Simulation summary

Task: estimate the r2SCAN result for Pt at the Σ11 (113)[1-10] symmetric tilt grain boundary in fcc Rh (substituting on the most open Rh site, one solute atom per 0.84 nm²) (remark: this method missed its lab check).
Answer: segregation energy from substitutional solution in bulk rhodium (negative when the solute is bound) -0.11 eV